ZrAgZn2 (P4/mmm) / WC (remark: doubtful) / average band velocity magnitude at EF 3.327 10⁵ m/s
ordered LiBeP₀.₅As₀.₅ (P4mm) / r2SCAN meta-GGA / ΔEf -0.63 eV atom⁻¹
Ti₂VSn (Ama2) / OFR2 / calculated energy band gap 0.00 eV
RbKH2Cl4 (I422) / DFT-LDA / ε∞ (isotropic average) 2.575 / mean long-wavelength refractive index 1.605 / optical anisotropy Δn (ne − no) -0.127